PBEsol predicts that TiZrSi2 (P21/m, #11) has a N(E) within ~0.2 eV of EF of 0.290 states/eV per atom. LAK gives NbN (Fm-3m) a N(E) within ~0.2 eV of EF of 0.491 states/eV per atom. PBEsol predicts that InGaAl2N4 (Pm) (+1.5% uniaxial strain along [100]) has an average volume per atom of 12.0 A^3/atom. PET-OMat-S (machine-learned potential) gives Hg2SeTe (P-4m2, #115) a lowest optical-branch frequency at the BZ center (negative for an imaginary mode) of 19.54 cm-1.